Simulation summary

Compound	Space group	Method	Remark	Wiedemann–Franz electronic thermal conductivity at 300 K [W m-1 K-1]	Bulk modulus divided by modulus of rigidity	Longitudinal acoustic velocity [km/s]	Transverse wave speed cT [km/s]	Debye sound velocity vD [km/s]	TD [K]	κ_min [W m-1 K-1]
LaRh6Si4	P-6m2, hexagonal	r2SCAN	metallic, and in good metals electrons carry most of the heat	34	2.20	6.17	3.28	3.67	445	1.2